Calculated properties

ordered Mo$_{0.75}$W$_{0.25}$Pt (space group Fmm2) / DFT-r2SCAN / average distance from W to its 12 nearest neighbors 2.781 Å
Mo3W3Ir4Ni2 (space group Imm2) / DFT-r2SCAN / average distance from W to its 12 nearest neighbors 2.728 Å
ordered Mo$_{0.25}$W$_{0.75}$Au$_{2}$ (space group Imm2) / DFT-r2SCAN / average distance from W to its 12 nearest neighbors 2.860 Å
Ti2TaWCo8Ni4 (space group Fmm2) / DFT-PBEsol / average distance from W to its 12 nearest neighbors 2.511 Å
TiW2Al9 (space group Fmmm) / DFT-r2SCAN / average distance from W to its 12 nearest neighbors 2.777 Å